At the PBEsol level, Ga5AlN6 in P3m1 (uniaxial [11-20] strain of +1%) shows a directionally averaged hole effective mass (harmonic mean) of 0.516 m_0, an E_strain of 1.008 meV per atom and a uniaxial normal stress (compression negative) of 2.926 GPa.
At the PBE level, M'-YTaO4 in P2/c shows a directionally averaged hole effective mass (harmonic mean) of 2.086 m_0.
According to PBEsol, K2PtC2 in P-3m1 (strained +5.4% in shear between [11-20] and [1-100]) (remark: doubtful) has a directionally averaged hole effective mass (harmonic mean) of 0.460 m_0.
At the PBE+D3 level, AlB5N6 in P-62m (-4.5% uniaxial strain along [1-100], other dimensions held) shows a directionally averaged hole effective mass (harmonic mean) of 1.103 m_0.
According to PBE, TaNbO5 in Pm (+2.4% biaxial strain in (010), no Poisson relaxation) (remark: doubtful) has a directionally averaged hole effective mass (harmonic mean) of 2.190 m_0.
At the WC level, ordered Mg0.25Cd0.25Zn0.5S in Amm2 (+3.6% isotropic strain within the (010) plane) shows a directionally averaged hole effective mass (harmonic mean) of 0.412 m_0.
At the PBEsol level, KNiPS4 in P4_2/mnm (+2% isotropic strain within the (001) plane) (remark: doubtful) shows a directionally averaged hole effective mass (harmonic mean) of 4.439 m_0.
According to LDA, a free-standing 2D crystal of ZrMo2O8 (both in-plane lattice constants changed by +1%) (remark: doubtful) has a directionally averaged hole effective mass (harmonic mean) of 5.438 m_0.
According to MS2, LaBiGa2O6 in P-3m1 has a directionally averaged hole effective mass (harmonic mean) of 2.518 m_0.
At the vdW-DF-cx level, ordered Mg0.4Zn0.6O in I-4m2 shows a directionally averaged hole effective mass (harmonic mean) of 0.973 m_0.
At the optB88-vdW level, ordered Mg0.5Zn0.5FeF5 in C2 (remark: not the ground state; doubtful) shows a directionally averaged hole effective mass (harmonic mean) of 5.927 m_0.
According to AM05, calcite-type ScBO3 in R-3c (remark: doubtful) has a directionally averaged hole effective mass (harmonic mean) of 1.642 m_0.
According to r2SCAN, LuAlTa2O8 in P2 has a directionally averaged hole effective mass (harmonic mean) of 1.905 m_0.
At the PBEsol level, In2SiGeO7 in Cm (uniaxial [001] strain of -0.8%) (remark: doubtful) shows a directionally averaged hole effective mass (harmonic mean) of 2.277 m_0.
When CdF2 (cubic, Fm-3m) at ambient pressure is measured, the melting point is 1345 K. At the r2SCAN level, fluorite CdF2 in Fm-3m (at 4 GPa) shows a directionally averaged hole effective mass (harmonic mean) of 2.747 m_0 and a melting point of 1269 K.
According to PBE, ordered PbZr0.5Hf0.5O3 in P4/mmm (remark: doubtful) has a directionally averaged hole effective mass (harmonic mean) of 0.481 m_0.